Relaxed structures from a DFT study of H on N's site at the threading mixed (a+c) dislocation in AlN (P63mc)

They can include metastable forms and reference structures, such as a clean host or a free molecule. Learned potentials proposed many of the starting structures, and made any amorphous part.

The defect in the dipole's cell (Al336HN335, charge -1, net moment 1 μB), relaxed in r2SCAN:
672
Lattice="18.421 -18.8895 1.8583 18.7425 18.8895 -2.6399 0 0 9.9566" pbc="T T T"
N 21.308 8.986 -1.514
N 22.895 11.653 -1.524
Al 27.481 7.235 -1.383
N 19.829 11.707 -1.398
N 16.699 11.776 -1.449
Al 25.933 9.849 -1.251
Al 13.477 9.974 -1.196
N 18.529 14.436 -1.193
N 21.587 14.377 -1.248
Al 24.436 7.197 -1.068
N 15.407 14.568 -1.105
Al 26.077 4.557 -1.034
Al 15.102 7.225 -1.016
Al 22.873 9.868 -0.984
Al 24.462 12.517 -0.998
Al 18.252 7.23 -0.888
Al 21.365 7.204 -0.905
Al 16.641 9.95 -0.946
Al 19.78 9.904 -0.878
Al 15.142 12.713 -0.906
N 20.425 17.109 -0.929
N 17.363 17.2 -0.885
Al 27.92 1.984 -0.806
Al 16.829 4.529 -0.808
Al 19.955 4.526 -0.775
Al 23.04 4.514 -0.844
Al 18.3 12.622 -0.758
Al 21.408 12.572 -0.796
Al 31.394 1.185 -0.655
Al 24.848 1.837 -0.691
Al 34.495 1.03 -0.613
Al 18.674 1.829 -0.589
Al 21.763 1.821 -0.617
Al 29.585 -0.604 -0.509
Al 20.113 15.295 -0.529
Al 17.062 15.378 -0.501
Al 26.639 -0.83 -0.44
N 31.921 4.725 -0.232
Al 18.951 18.034 -0.214
Al 28.521 -3.528 -0.074
Al 9.442 0.455 -0.066
Al 33.418 3.712 -0.061
N 7.09 4.404 -0.019
Al 6.557 0.778 0.068
Al 3.501 0.871 0.087
Al 13.172 -3.679 0.242
N 8.82 7.075 0.273
Al 30.273 -6.141 0.352
Al 5.426 3.533 0.395
N 28.985 4.646 0.373
N 10.372 9.867 0.387
N 10.37 4.263 0.466
N 27.441 7.244 0.5
N 8.72 -4.673 0.65
Al 8.618 3.429 0.598
N 11.959 7.111 0.622
N 25.896 9.875 0.635
Al 11.76 -6.374 0.723
Al 30.577 3.89 0.739
Al 7.182 6.194 0.686
N 13.508 9.955 0.723
N 7.17 -7.283 0.811
N 26.063 4.544 0.847
N 24.417 7.202 0.82
Al 29.022 6.396 0.932
N 15.12 7.205 0.898
N 22.851 9.884 0.909
N 24.415 12.557 0.89
Al 10.247 -9.024 0.997
Al 10.272 -3.879 1.015
N 13.675 4.415 0.95
Al 10.358 6.119 1.017
N 18.265 7.218 1.018
N 21.365 7.201 0.992
N 16.659 9.937 0.966
N 19.777 9.909 1.023
N 15.161 12.695 1.006
N 27.94 1.934 1.081
N 16.851 4.505 1.101
N 19.973 4.511 1.126
N 23.048 4.503 1.05
Al 11.928 8.973 1.145
Al 27.469 8.998 1.065
N 21.379 12.598 1.102
Al 8.74 -6.421 1.221
N 5.834 -4.582 1.189
N 32.748 -1.482 1.152
N 31.414 1.379 1.235
N 24.868 1.813 1.208
N 18.289 12.635 1.151
N 34.525 1.103 1.291
N 12.499 1.615 1.325
N 15.602 1.77 1.306
N 18.695 1.809 1.313
N 21.784 1.803 1.284
Al 25.987 6.331 1.325
Al 13.505 11.805 1.291
N 29.584 -0.596 1.353
Al 27.644 3.729 1.402
Al 13.552 6.266 1.398
Al 15.063 9.041 1.442
Al 24.408 8.975 1.389
N 20.08 15.333 1.372
N 17.071 15.412 1.391
N 7.804 -1.973 1.513
N 20.508 -0.902 1.513
N 23.587 -0.903 1.483
N 26.658 -0.858 1.457
Al 12.158 3.445 1.531
Al 32.468 -3.267 1.592
N 4.747 -1.837 1.631
N 11.318 -1.33 1.637
N 14.345 -0.989 1.634
N 17.427 -0.91 1.56
Al 24.623 3.623 1.639
Al 16.707 6.328 1.589
Al 19.834 6.318 1.635
Al 22.929 6.301 1.551
Al 18.212 9.024 1.589
Al 21.328 8.991 1.567
Al 22.911 11.647 1.564
Al 16.683 11.731 1.625
N 22.321 -14.391 1.719
N 19.212 -14.329 1.746
Al 7.391 -3.753 1.748
N 19.22 -3.607 1.739
N 22.302 -3.617 1.699
N 25.404 -3.602 1.729
Al 34.364 -0.705 1.72
Al 15.318 3.592 1.708
Al 21.549 3.613 1.746
Al 19.827 11.691 1.678
N 18.92 18.078 1.684
N 28.542 -3.526 1.846
Al 31.343 -0.486 1.828
N 9.415 0.486 1.796
Al 26.475 0.979 1.845
Al 18.447 3.623 1.768
N 33.399 3.795 1.809
Al 21.578 14.355 1.841
Al 15.508 14.46 1.809
N 16.157 -14.26 1.913
N 20.924 -11.687 1.873
N 24.066 -11.749 1.916
N 22.528 -9.027 1.913
N 20.914 -6.315 1.855
N 24.025 -6.331 1.865
N 16.16 -3.626 1.862
Al 23.368 0.915 1.915
Al 29.553 1.336 1.882
Al 18.529 14.405 1.902
Al 18.844 -17.959 1.985
N 17.832 -11.637 1.988
N 25.665 -9.054 2.009
N 19.417 -8.988 1.956
N 17.828 -6.3 1.958
N 27.156 -6.299 1.989
Al 4.413 -3.645 2.009
N 6.567 0.818 1.958
Al 14.124 0.842 2.006
N 3.523 0.901 1.986
Al 17.191 0.906 1.982
Al 20.275 0.912 1.96
N 16.338 -8.967 2.141
N 13.146 -3.754 2.108
Al 25.173 -1.773 2.143
Al 28.277 -1.673 2.127
Al 33.043 2.021 2.06
Al 20.73 -15.293 2.233
N 14.768 -6.335 2.193
Al 19.004 -1.795 2.195
Al 22.083 -1.799 2.154
Al 11.174 0.525 2.179
Al 20.405 17.082 2.152
Al 17.361 17.16 2.211
Al 17.667 -15.241 2.323
N 14.775 -11.584 2.271
N 30.317 -6.212 2.292
Al 23.879 -4.509 2.349
Al 15.938 -1.817 2.28
Al 9.489 -1.486 2.344
Al 6.357 -1.018 2.297
N 5.451 3.569 2.302
Al 22.462 -12.623 2.423
Al 17.723 -4.5 2.447
Al 20.783 -4.506 2.354
Al 27.007 -4.458 2.43
Al 12.896 -1.965 2.401
Al 3.268 -0.92 2.369
Al 19.366 -12.576 2.464
Al 20.966 -9.905 2.505
Al 24.081 -9.945 2.528
N 13.261 -8.967 2.468
Al 19.386 -7.198 2.516
Al 22.476 -7.22 2.464
Al 25.601 -7.222 2.533
N 8.637 3.438 2.491
N 30.442 3.682 2.514
Al 17.889 -9.875 2.627
N 11.709 -6.341 2.602
N 7.208 6.213 2.594
Al 16.312 -12.528 2.665
N 11.723 -11.594 2.699
Al 27.219 -9.974 2.702
Al 16.334 -7.195 2.699
Al 28.74 -7.173 2.736
Al 14.71 -4.547 2.659
Al 30.151 -4.368 2.672
Al 8.196 1.595 2.656
Al 5.116 1.742 2.672
Al 2.039 1.81 2.69
N 10.146 -3.659 2.785
N 28.968 6.331 2.813
Al 14.837 -9.842 2.9
N 10.199 -8.998 2.878
Al 31.964 4.61 2.853
N 10.411 6.119 2.94
N 27.424 8.964 2.948
Al 13.289 -7.207 3.025
Al 7.092 4.368 3.045
Al 13.307 -12.456 3.083
N 8.686 -6.365 3.1
Al 11.702 -4.555 3.116
N 11.961 8.955 3.063
N 25.933 6.296 3.212
N 13.527 11.793 3.205
Al 11.783 -9.855 3.29
N 27.546 3.649 3.272
N 13.581 6.247 3.309
Al 8.791 7.07 3.334
N 24.37 8.958 3.278
N 12.139 3.453 3.423
N 22.888 6.278 3.446
N 15.085 9.032 3.355
Al 10.346 9.876 3.448
Al 10.259 -7.253 3.469
N 32.554 -3.204 3.464
N 24.558 3.583 3.532
Al 10.409 4.293 3.549
Al 29.139 4.568 3.509
N 16.705 6.312 3.496
N 19.811 6.302 3.536
N 18.212 9.024 3.495
N 21.309 8.986 3.464
N 22.893 11.654 3.454
N 16.699 11.753 3.539
N 7.293 -3.666 3.613
N 34.374 -0.641 3.598
N 15.297 3.569 3.614
N 21.502 3.582 3.646
Al 27.498 7.211 3.595
N 19.827 11.708 3.578
N 31.365 -0.47 3.688
N 29.476 1.242 3.747
N 18.414 3.596 3.672
Al 11.94 7.127 3.683
Al 25.939 9.841 3.728
N 21.57 14.379 3.735
N 15.337 14.467 3.689
Al 8.841 -4.631 3.768
N 23.314 0.875 3.817
N 26.41 0.929 3.75
Al 13.48 9.963 3.786
N 18.479 14.438 3.801
N 18.869 -17.925 3.889
Al 7.219 -7.267 3.909
N 4.352 -3.598 3.901
N 14.098 0.805 3.901
N 17.156 0.872 3.881
N 20.23 0.878 3.86
N 33.038 2.074 3.933
Al 26.087 4.558 3.945
Al 24.441 7.196 3.912
N 25.145 -1.812 4.045
N 28.264 -1.72 4.03
Al 13.65 4.462 4.011
Al 15.102 7.221 3.964
Al 16.642 9.937 4.047
Al 22.874 9.868 3.995
Al 24.461 12.515 3.981
N 20.749 -15.263 4.135
N 18.962 -1.83 4.093
N 22.045 -1.833 4.055
Al 32.805 -1.449 4.107
N 11.155 0.554 4.054
Al 23.042 4.515 4.135
Al 18.253 7.227 4.093
Al 21.366 7.204 4.074
Al 19.78 9.904 4.102
Al 15.131 12.68 4.101
N 20.405 17.108 4.052
N 17.313 17.176 4.107
N 17.677 -15.199 4.217
N 15.897 -1.857 4.175
N 9.432 -1.378 4.244
N 6.302 -0.962 4.2
Al 27.883 1.992 4.202
Al 16.83 4.528 4.171
Al 19.957 4.525 4.204
Al 18.293 12.617 4.226
Al 21.405 12.572 4.185
N 22.472 -12.599 4.325
Al 5.849 -4.604 4.288
N 17.678 -4.529 4.34
N 20.751 -4.53 4.253
N 23.862 -4.533 4.253
N 27.018 -4.485 4.34
N 12.876 -2.022 4.279
N 3.221 -0.871 4.268
Al 31.349 1.341 4.273
Al 24.841 1.837 4.287
N 19.365 -12.553 4.359
N 20.957 -9.897 4.403
N 24.086 -9.941 4.435
N 19.357 -7.207 4.411
N 22.461 -7.229 4.367
N 25.603 -7.236 4.445
Al 29.628 -0.541 4.418
Al 34.516 1.06 4.404
Al 12.5 1.683 4.395
Al 15.585 1.802 4.381
Al 18.674 1.828 4.389
Al 21.762 1.82 4.361
N 17.865 -9.866 4.518
N 14.646 -4.584 4.542
Al 26.656 -0.825 4.53
N 8.146 1.66 4.547
Al 16.928 15.346 4.476
Al 20.08 15.294 4.454
Al 17.386 -17.002 4.617
N 16.296 -12.5 4.55
N 27.24 -9.985 4.617
N 16.287 -7.21 4.587
N 30.244 -4.364 4.607
Al 7.75 -2.046 4.614
Al 17.413 -0.886 4.638
Al 20.491 -0.885 4.59
Al 23.574 -0.883 4.56
N 5.079 1.789 4.571
N 2.001 1.854 4.589
N 28.758 -7.193 4.652
Al 4.717 -1.868 4.71
Al 11.289 -1.211 4.734
Al 14.332 -0.946 4.711
N 31.853 4.679 4.716
Al 19.247 -14.361 4.831
Al 22.341 -14.419 4.794
N 14.793 -9.854 4.786
Al 19.209 -3.591 4.819
Al 22.289 -3.601 4.774
Al 25.397 -3.582 4.794
Al 18.913 18.022 4.763
N 13.23 -7.236 4.909
Al 20.907 -6.305 4.933
Al 24.011 -6.318 4.939
Al 16.159 -3.602 4.948
Al 28.555 -3.501 4.901
Al 9.443 0.455 4.912
Al 33.401 3.736 4.918
Al 16.212 -14.298 5.007
N 13.251 -12.491 4.955
Al 24.06 -11.759 4.986
Al 20.937 -11.699 4.952
Al 19.426 -8.987 5.038
Al 22.523 -9.024 4.988
Al 17.832 -6.29 5.043
N 11.615 -4.636 4.984
Al 6.559 0.778 5.047
N 7.09 4.404 4.96
Al 17.863 -11.653 5.074
Al 25.646 -9.049 5.077
Al 27.137 -6.281 5.062
Al 3.505 0.871 5.068
N 11.734 -9.884 5.172
Al 16.36 -8.973 5.232
Al 13.171 -3.68 5.221
N 8.819 7.073 5.25
N 10.2 -7.287 5.348
Al 14.788 -6.319 5.288
Al 30.283 -6.206 5.329
Al 32.025 -3.572 5.306
Al 14.82 -11.623 5.374
Al 5.427 3.534 5.374
N 10.371 4.264 5.444
N 29.052 4.554 5.373
N 10.367 9.861 5.359
N 27.455 7.216 5.471
Al 13.301 -8.988 5.563
N 8.718 -4.676 5.629
Al 8.618 3.429 5.576
N 11.959 7.112 5.6
N 25.902 9.865 5.612
Al 11.759 -6.378 5.703
Al 7.181 6.194 5.664
N 13.505 9.967 5.706
Al 11.786 -11.635 5.806
N 7.171 -7.287 5.79
N 26.083 4.527 5.828
N 24.425 7.195 5.799
Al 30.626 3.687 5.855
N 13.675 4.417 5.929
Al 29.037 6.335 5.893
N 15.119 7.212 5.878
N 22.853 9.882 5.887
N 24.415 12.553 5.868
Al 10.252 -9.032 5.978
Al 10.27 -3.884 5.995
N 32.683 -1.663 5.97
N 23.053 4.501 6.028
Al 10.358 6.12 5.996
N 18.263 7.227 5.998
N 21.367 7.202 5.97
Al 27.476 8.977 6.038
N 19.776 9.913 6.001
N 16.646 9.966 5.954
N 15.107 12.781 6.014
N 31.238 1.798 6.071
N 27.947 1.882 6.096
N 16.851 4.508 6.08
N 19.973 4.514 6.105
Al 11.926 8.976 6.125
N 18.283 12.638 6.126
N 21.375 12.597 6.082
Al 8.741 -6.425 6.2
N 5.828 -4.582 6.169
N 24.866 1.808 6.187
N 29.633 -0.651 6.315
N 34.443 1.065 6.301
N 12.499 1.615 6.303
N 15.601 1.771 6.285
N 18.695 1.809 6.291
N 21.783 1.803 6.262
Al 25.998 6.318 6.303
Al 13.486 11.832 6.287
N 20.056 15.332 6.35
N 26.654 -0.864 6.428
Al 27.666 3.692 6.387
Al 13.552 6.269 6.376
Al 24.411 8.971 6.366
Al 15.06 9.052 6.424
N 16.99 15.403 6.381
N 17.359 -16.953 6.518
N 7.801 -1.974 6.492
N 17.427 -0.91 6.538
N 20.507 -0.902 6.49
N 23.585 -0.904 6.46
Al 12.158 3.446 6.509
Al 22.931 6.3 6.528
Al 21.327 8.992 6.545
Al 22.91 11.646 6.542
N 4.739 -1.837 6.611
N 11.318 -1.329 6.617
N 14.345 -0.989 6.612
Al 24.629 3.619 6.616
Al 16.706 6.332 6.568
Al 19.833 6.323 6.613
Al 18.204 9.04 6.567
Al 16.648 11.799 6.6
N 22.322 -14.39 6.698
N 19.213 -14.326 6.726
Al 7.388 -3.754 6.727
N 19.219 -3.607 6.717
N 22.3 -3.617 6.675
N 25.397 -3.606 6.698
Al 34.247 -0.789 6.691
Al 15.318 3.594 6.686
Al 18.447 3.624 6.746
Al 21.55 3.614 6.724
Al 19.818 11.696 6.657
N 18.902 18.077 6.658
N 20.913 -6.316 6.833
N 24.024 -6.333 6.844
N 16.159 -3.627 6.84
N 28.506 -3.532 6.793
N 9.414 0.485 6.774
Al 26.464 0.967 6.833
Al 29.591 1.226 6.845
N 33.379 3.827 6.798
Al 21.563 14.357 6.814
N 16.155 -14.252 6.893
N 20.924 -11.686 6.852
N 24.065 -11.75 6.894
N 19.416 -8.988 6.934
N 22.527 -9.027 6.891
N 17.826 -6.301 6.936
H 31.281 -3.558 6.942
Al 31.268 -1.09 6.935
N 6.563 0.816 6.936
Al 20.274 0.912 6.938
Al 23.365 0.914 6.895
Al 18.479 14.411 6.858
Al 15.25 14.756 6.9
Al 18.854 -17.958 6.971
N 17.829 -11.636 6.965
N 25.663 -9.055 6.987
N 27.153 -6.302 6.973
Al 4.403 -3.646 6.989
Al 14.124 0.842 6.984
N 3.513 0.899 6.966
Al 17.191 0.907 6.96
Al 32.946 2.053 7.013
N 16.332 -8.972 7.12
N 13.145 -3.755 7.087
Al 22.081 -1.8 7.132
Al 25.165 -1.778 7.118
Al 28.242 -1.687 7.1
Al 20.391 17.082 7.124
Al 20.73 -15.292 7.213
N 14.766 -6.337 7.172
N 30.303 -6.252 7.225
Al 19.003 -1.796 7.173
Al 11.173 0.525 7.158
Al 17.331 17.164 7.161
Al 17.666 -15.232 7.306
N 14.761 -11.599 7.255
Al 20.781 -4.506 7.332
Al 23.873 -4.51 7.327
Al 15.938 -1.817 7.258
Al 9.488 -1.486 7.321
Al 6.352 -1.019 7.276
Al 3.254 -0.922 7.348
N 5.448 3.568 7.28
Al 19.366 -12.574 7.443
Al 22.461 -12.622 7.402
N 13.255 -8.972 7.446
Al 22.474 -7.221 7.444
Al 17.722 -4.5 7.425
Al 26.981 -4.46 7.416
Al 12.895 -1.965 7.379
Al 20.965 -9.905 7.483
Al 24.079 -9.946 7.507
Al 19.385 -7.198 7.495
Al 25.598 -7.226 7.515
N 8.636 3.436 7.469
Al 16.31 -12.524 7.646
Al 17.888 -9.874 7.606
N 11.707 -6.343 7.581
Al 14.709 -4.548 7.637
Al 8.193 1.594 7.634
N 30.431 3.812 7.644
N 7.206 6.21 7.572
N 11.718 -11.605 7.68
Al 27.217 -9.978 7.681
Al 16.332 -7.198 7.677
Al 28.736 -7.188 7.732
Al 30.021 -4.442 7.661
Al 5.11 1.74 7.65
Al 2.023 1.805 7.667
N 10.145 -3.66 7.763
N 28.941 6.381 7.775
Al 14.829 -9.851 7.878
N 10.199 -9.003 7.857
Al 31.966 4.682 7.863
N 10.411 6.117 7.918
N 27.416 8.979 7.923
Al 13.284 -12.501 8.049
Al 13.287 -7.21 8.004
Al 7.091 4.367 8.023
N 11.962 8.954 8.042
N 8.686 -6.368 8.078
Al 11.701 -4.556 8.094
N 25.93 6.296 8.192
N 13.52 11.816 8.205
Al 11.78 -9.867 8.271
N 27.536 3.643 8.253
N 13.582 6.248 8.287
Al 8.79 7.067 8.313
N 15.083 9.039 8.334
N 24.369 8.959 8.256
Al 10.258 -7.258 8.447
N 12.139 3.453 8.401
N 22.886 6.277 8.424
Al 10.345 9.872 8.429
N 24.554 3.58 8.509
Al 10.409 4.292 8.527
Al 29.072 4.649 8.474
N 16.704 6.314 8.474
N 19.809 6.303 8.514
N 18.21 9.029 8.471
N 7.29 -3.667 8.591
N 34.292 -0.689 8.582
N 15.298 3.57 8.592
N 18.413 3.597 8.65
N 21.5 3.582 8.623
Al 8.839 -4.633 8.746
N 31.348 -0.682 8.707
N 26.423 0.924 8.733
N 29.541 1.188 8.737
Al 11.941 7.128 8.66
N 20.231 0.879 8.839
N 23.317 0.876 8.796
N 18.842 -17.933 8.87
Al 7.221 -7.273 8.886
N 4.344 -3.6 8.879
N 14.098 0.806 8.879
N 17.156 0.873 8.859
N 32.99 2.043 8.902
N 22.04 -1.832 9.033
N 25.13 -1.813 9.021
N 28.222 -1.739 8.997
N 11.155 0.555 9.032
Al 13.651 4.462 8.989
N 20.742 -15.267 9.114
N 18.96 -1.829 9.071
N 17.662 -15.21 9.197
N 20.746 -4.53 9.231
N 23.845 -4.534 9.231
N 15.896 -1.856 9.153
Al 32.804 -1.693 9.216
N 9.431 -1.378 9.222
N 6.299 -0.963 9.178
N 3.213 -0.874 9.246
N 19.363 -12.556 9.337
N 22.471 -12.602 9.303
N 22.459 -7.231 9.346
Al 5.845 -4.606 9.265
N 17.677 -4.528 9.318
N 26.959 -4.486 9.324
N 12.876 -2.02 9.257
N 20.957 -9.899 9.382
N 24.085 -9.943 9.413
N 19.357 -7.207 9.39
N 25.597 -7.242 9.424
Al 12.5 1.684 9.373
Al 15.586 1.803 9.359
N 16.299 -12.494 9.531
N 17.867 -9.864 9.497
N 14.646 -4.582 9.52
N 30.022 -4.476 9.476
Al 23.566 -0.882 9.54
N 8.145 1.66 9.525
N 5.076 1.788 9.549
Al 17.344 -17.019 9.592
N 27.238 -9.992 9.596
N 16.289 -7.206 9.564
N 28.753 -7.219 9.644
Al 7.749 -2.047 9.591
Al 17.412 -0.885 9.616
Al 20.488 -0.884 9.569
N 1.995 1.851 9.566
Al 4.712 -1.869 9.687
Al 11.288 -1.21 9.711
Al 14.332 -0.945 9.689
Al 19.239 -14.366 9.808
Al 22.337 -14.421 9.772
N 14.797 -9.839 9.761
Al 19.207 -3.589 9.798
Al 22.28 -3.6 9.753
Al 25.372 -3.581 9.78
N 13.255 -12.451 9.927
Al 20.936 -11.701 9.931
N 13.231 -7.231 9.887
Al 20.907 -6.304 9.911
Al 24.009 -6.319 9.916
Al 16.159 -3.601 9.926
Al 16.207 -14.292 9.986
Al 24.059 -11.761 9.964
Al 19.428 -8.987 10.016
Al 22.523 -9.025 9.966
Al 17.834 -6.288 10.02
Al 27.138 -6.282 10.032
N 11.616 -4.633 9.962
Al 17.865 -11.651 10.053
Al 25.647 -9.051 10.055
N 11.732 -9.868 10.152
Al 16.364 -8.966 10.209
Al 14.825 -11.604 10.343
N 10.199 -7.281 10.327
Al 14.789 -6.316 10.266
Al 13.303 -8.981 10.541
Al 11.775 -11.619 10.773
N 17.342 -16.964 11.485
